Within r²SCAN+rVV10, a surface Zn atom (bonded to O and 2 F, and to 2 F of the adsorbate; 2.7 Å below the adsorbate-free surface's top heavy atom) beside reacted NF3 (split into NO (with O from the slab, with no bond to the surface) and 3 × F (on Zn)) on fluorinated hexagonal (wurtzite) ZnO(101̄0) with a surface F density of 11.9 nm⁻² (coverage 0.75 per nm²) (remark: the surface is metastable, as it has a lower form; other products may be lower) is found to have a Zn–O bond length of 1.94 Å, a distance from Zn to its nearest bonded F neighbour of 1.99 Å, a longest Zn-F bond distance of 2.09 Å, a minimum Zn–F bond distance to the adsorbed species of 1.90 Å and a d_max(Zn–F_ads) of 2.07 Å.